Simulation summary

LAK on r2SCAN geometries predicts that an O atom (bonded to 1 In, 1 Ga and 1 Zn; 3.11 Å from the defect) at an O vacancy holding one H (charge +1; as H on metal; the missing O was bonded to 1 In and 2 Zn; nearest metals Zn at 2.0 Å, In at 2.1 Å, Zn at 2.3 Å, Ga at 2.8 Å and Ga at 3.0 Å) in amorphous InGaZnO4 (remark: such values missed their lab check; a learned potential made the glass) has a NQCC C_Q for ¹⁷O of 4.92 MHz.
r2SCAN meta-GGA predicts that an O atom (bonded to 1 In, 1 Ga and 1 Zn at 1.84 to 2.12 Å) in amorphous In-Ga-Zn oxide (In:Ga:Zn = 1:1:2) (defect-free, quenched sample 3) (remark: such values missed their lab check; a learned potential made the glass) has a NQCC C_Q for ¹⁷O of 3.68 MHz and an EFG asymmetry parameter η of 0.62.